DFT results

* WSe3 [P4/ncc], -3% biaxial strain in the (001) plane, other dimensions held: PBE+D3(BJ) ⟨dNN⟩ 2.333 Å, shortest W–X distance (X in the first shell) 2.247 Å, largest W–ligand distance in the first coordination shell 2.419 Å
* YSc2GaN4 [P4/mmm], on the lattice of YSc2InN4: PBE ⟨dNN⟩ 2.184 Å, average Ga-site bond length (6 nearest neighbors) 2.275 Å
* Re2CoGa [Fm-3m], on the lattice of Fe2CoGa: PBEsol ⟨dNN⟩ 2.452 Å, average Re-site bond length (8 nearest neighbors) 2.452 Å
* hexagonal LaBr3 [P63/m], +2.4% biaxial strain in the (0001) plane, other dimensions held: PBEsol ⟨dNN⟩ 3.072 Å, shortest Br–X distance (X in the first shell) 3.072 Å, largest Br–ligand distance in the first coordination shell 3.206 Å
* B2 RuSi, +3% biaxial strain in the (110) plane, other dimensions held: PBEsol ⟨dNN⟩ 2.546 Å, shortest Ru–X distance (X in the first shell) 2.546 Å, largest Ru–ligand distance in the first coordination shell 2.596 Å
* AuC12, two-dimensional (2D) nanosheet: PBEsol ⟨dNN⟩ 1.565 Å, thickness between the outermost atoms 6.094 Å, unit-cell parameter a 4.250 Å, average Au-site bond length (12 nearest neighbors) 3.361 Å
* CdI2-type IrTe2, +1.5% biaxial strain in the (11-20) plane, other dimensions held: r2SCAN+D3(BJ) ⟨dNN⟩ 2.663 Å, shortest Te–X distance (X in the first shell) 2.663 Å, largest Te–ligand distance in the first coordination shell 2.663 Å
* SbVO4 [I-4m2], on the lattice of SbTaO4: PBEsol ⟨dNN⟩ 1.991 Å, average V-site bond length (6 nearest neighbors) 1.975 Å